DFT results

Task: estimate the r²SCAN ΔSCF on r²SCAN+rVV10 geometries result for an F atom (bonded to Si of the surface; F-surface Si 1.60 Å) of reacted F2 (split into 2 × F (on Si)) on chlorine-passivated Si(111) surface with one Cl per outermost Si atom (surface coverage 0.87 nm⁻²) (remark: other products may be lower).
Answer: binding energy E_b of the fluorine 1s level with respect to the vacuum level of the surface without adsorbates (calibrated to one measured line) 690.45 eV

Q: What does r²SCAN+rVV10 give for wurtzite AlN doped with Si (6.25% of cation sites), charge-compensated by cation vacancies (2.08% of cation sites) (biaxially strained (-2%) (0001) film, single Al44Si3N48 SQS, coherent polarization reversal through the layered hexagonal phase) (remark: this method missed its lab check; real films switch at far lower fields)?
A: The forward-switching intrinsic E_c, from the steepest gradient of the energy–polarization path is 44.1 MV/cm and the backward-switching intrinsic E_c, from the steepest gradient of the energy–polarization path is 44.2 MV/cm.

Task: estimate the optB88-vdW//rev-vdW-DF2 result for the reaction Ru(CH2CHCHCH2)(PhEt)* + O* → Ru(CH2CHCHCH)(PhEt)* + OH* on Ru(0001) (PhEt: ethylbenzene) (remark: this method puts whole depositions too far uphill; a bond is so stretched that an adsorbate may be little more than its pieces).
Answer: reaction energy with each species adsorbed separately -0.01 eV

Task: estimate the one-shot HSE06 on r²SCAN+rVV10 orbitals and geometries result for a vacuum-separated Hf0.5Zr0.5O2 (001) slab containing 6 cation planes and constructed from the non-centrosymmetric orthorhombic structure (space group Pca2_1) (polar axis ∥ c, alternating Hf/Zr planes, 3 H2O added per face per 26 Å², +/− faces from as-cut P) (remark: the same calculation in r2SCAN+rVV10 missed its lab check; the film left that phase as it relaxed, and what it became depends on the search; rough, as the bare film leaves this phase).
Answer: ΔE_ads per H2O vs. the bare slab (exothermic if negative) -0.953 eV

Task: estimate the r²SCAN ΔSCF on r²SCAN+rVV10 geometries result for an N atom (in C12H29N3Ta; bonded to C and Ta) of the adsorbed product of the step O-H* + Ta(NtBu)(NEt2)3 → O-Ta(NtBu)(NEt2)2* + HNEt2 on OH-terminated amorphous InGaZnO4 (6.9 OH nm⁻²) (surface coverage 0.86 nm⁻²) (remark: its lab check passed, but had no case like this; one small patch, and a learned potential made the glass; the surface is metastable, as it has a lower form; the product may have lower forms).
Answer: binding energy E_b of the nitrogen 1s level with respect to the vacuum level of the surface without adsorbates (calibrated to one measured line) 401.05 eV

Q: What does RPBE give for Y at a Σ = 5 (001) twist boundary in bcc Mo (solute coverage of one atom per 0.99 nm²) (remark: only its sign in r2SCAN was checked against measurements)?
A: The change in Griffith work of interfacial separation per solute atom (Rice-Wang, negative if embrittling), solute kept at the site where cleavage finds it is -1.83 eV.

Q: What does DD-r²SCAN give for S on O's site in rutile SnO2 [P42/mnm] (net spin 0 μB at charge +6 and 1 μB at charge +5, in a metastable form at charge +5) (remark: it has rearranged away from the named sites; one charge is never the lowest (negative U); the same atoms are lower as another defect; an unsure charge correction; such values missed their lab check)?
A: The lattice relaxation energy in charge state +6, starting from the relaxed structure of charge state +5 is 2.93 eV.

Q: What does HSE06-D3(BJ)//r²SCAN+rVV10 give for the etch step (*N)(*O)2Si(OH) + H2O(g) + H2O(g) → (*N)(*O)Si(OH)2 + *OH + H2O(g) (H2O breaking the Si-O back bond, with a second H2O as the proton's relay) on amorphous Si2N2O surface bearing 1.7 NH2 groups, 3.4 OH groups and 3.4 NH groups per square nanometer (Si site with initial Si-O bond lengths of 1.62, 1.63 and 1.63 Å and Si-N of 1.71 Å, cleavage of the 1.63 Å bond, 1.18 nm² surface cell) (remark: not checked against measurements; a better way to the gas may need less; its edge-sharing tetrahedra may be unusually reactive; one patch of a glass that a learned potential made; one site of one small amorphous model; the surface is metastable, as it has a lower form)?
A: The E_des of the gaseous product is 1.02 eV.

Task: estimate the r²SCAN on HSE06 geometries result for a pair made of a Zr-on-Hf substitution and a Nb-on-Hf substitution in monoclinic HfO2 (charge -1, spin 1, about C1 symmetry, nucleus: Nb with 7 O at 2.11 to 2.28 Å, part of the defect and with the most spin) (remark: transition-metal guests' couplings missed their lab check; the orbital term is left out, and may be large; in a test radical the isotropic part was over 25% off the all-electron value).
Answer: axial part (A∥ − A_iso)/2 of the niobium-93 hyperfine tensor 23.6 MHz

Q: What does DD-PBE0 on HSE06 geometries give for a pair made of a Fe-on-Ga substitution and a F-on-O substitution in β-Ga2O3 [C2/m] (charge 0, spin 2, on the O site with 3 Ga at a mean 1.91 Å and the Ga site with 6 O at a mean 2.00 Å, about C1 symmetry, nucleus: O with 3 Ga at 1.84 to 2.03 Å and 1 Fe at 2.13 Å, 2.13 Å from the atom with the most spin)?
A: The a_iso(¹⁷O) is -10.8 MHz, the anisotropic ¹⁷O hyperfine coupling constant b (A∥ = a + 2b) is -2.14 MHz and the net spin within the atom's Voronoi cell is 0.041 electrons.

Task: estimate the ωB97M-V//r²SCAN+rVV10 result for the reaction Hf* + 4 F* + 3 Ga(NMe2)3(g) → Hf vacancy + HfF(NMe2)3(g) + 3 GaF(NMe2)2(g) at a top Hf atom (originally bonded to 6 F) on amorphous HfOF2 (1.39 nm² cell) (remark: r2SCAN+rVV10 missed its lab check on which materials etch; one site of one small amorphous model).
Answer: net reaction energy per atom removed 4.40 eV

Q: What does ωB97M-V/SMD//B3LYP-D4 give for the third transition state in the aqueous cleavage of the Si-N bond of Si(NHSiH3)(NH2)2-NH2 (a cluster model of silicon nitride) by HO2⁻ (keeping its O-O bond) (3 further explicit waters, etchant at 1 mol/L, associative path; at this point: Si-N breaks)?
A: The Wiberg bond index (WBI) for the Si-N bond to the departing group is 0.15, the IAO atomic charge at the Si centre is 1.75 e and the IAO charge q(N) of the leaving atom is -0.83 e.

Q: What does RPBE give for an isolated Mo adatom on Cu(100) whose top layer contains W at a fraction of 1/4 (remark: not checked against measurements; a lower site may have been missed; the adatom is metastable, as it's lower once it enters or rearranges the surface; it may sink or react before it hops; the adatom is partly embedded, or the surface buckles under it; probably depends on the cell's size; the added element's arrangement is assumed)?
A: The hopping diffusion barrier E_hop along the lowest-barrier direction is 0.493 eV.

Q: What does r²SCAN give for vacancy-assisted Ru migration in orthorhombic IrSi [Pnma] (Ir sublattice, paired with V_Ir, lattice parameters b < a < c)?
A: The Bader charge on Ru at the saddle point is -0.73 e, the m_Ru at the TS is 0 Bohr magnetons, the relaxation volume at the saddle point is 0.3 Å^3, the shortest Ru-Si interatomic distance at the saddle point is 2.32 Å and the shortest Ru-Ir interatomic distance at the saddle point is 2.73 Å.

Task: estimate the ωB97X-D3(BJ) result for the transition state of the gas-phase protolysis SiHCl3 + CH3SH → SiHCl2SCH3 + HCl (singlet path).
Answer: interatomic distance R(Si-Cl) of the cleaving bond 2.61 Å, Mayer bond order of the breaking Si–Cl bond 0.50, interatomic distance R(H-S) of the cleaving bond 1.46 Å, Mayer bond order of the breaking H–S bond 0.68, Si-S distance (forming bond) 2.23 Å and Mayer bond order (MBO) of the Si–S bond being formed 0.87

Q: What does r²SCAN molecular dynamics give for the recoil ejection of F from the surface of fluorinated monoclinic ZrO2(-111) surface with 18.0 F atoms per nm² (single recoil event of 8.146 eV, F knocked outward at 0° to the surface normal, starting 0.86 Å below the highest atom, 2 F-Zr bonds to the substrate, 1.33 nm² supercell at 0 K)?
A: The F restoring force (t = 65.6 fs) is 0.23 eV/Å.